| Compound | Symmetry | Functional | Result |
|---|---|---|---|
| RbLaF4 | Pnma, No. 62 | r2SCAN | La quadrupolar coupling constant CQ (absolute value) 24.3 MHz; highest-frequency La NQR line 5.18 MHz |
| Hf2Ni2Ir2ZnAl | P-4m2, No. 115 | r2SCAN | Zn quadrupolar coupling constant CQ (absolute value) 0.366 MHz; highest-frequency Zn NQR line 0.110 MHz; EFG Vzz (Al) -0.01 ×10²¹ V/m² |